First-principles data

DFT (r2SCAN) run on low-density amorphous structure of InGaZnO4 at 5.53 grams per cubic centimetre, O atom (of a hydroxyl; neighbours Ga at 1.87 Å (which has 4 O), In at 2.22 Å (6 O); H at 0.980 Å; 0.98 Å from the defect) at interstitial H (charge +1; as a hydroxyl; nearest metals Ga at 2.4 Å, In at 2.7 Å, Ga at 2.8 Å, Zn at 2.9 Å and Ga at 2.9 Å) (remark: such values missed their lab check; a learned potential made the glass) finished: quadrupole coupling C_Q of ¹⁷O = -5.82 MHz, field-gradient asymmetry η = 0.63